DFT results

intermetallic Mg4LaGa3 [P4/mmm], neutral antisite Ga on the Mg sublattice, 32-atom cell, chemical potentials of the pure elements by r2SCAN => formation energy E_f -0.1 eV
intermetallic Pd7Cu2 [C2/m] by PBEsol => bulk modulus K 196 GPa
NaCuZnSnS4 [I-4] by LDA => theoretical energy gap 0.5 eV
CsTlCu2Cl4 [I222] by r2SCAN+SOC => hole effective mass (harmonic mean over directions) 2.176 mₑ